Simulation summary

DFT-r2SCAN run on cubic LiCa (Pm-3m) finished: net magnetic moment μ = 0.00 Bohr magnetons per atom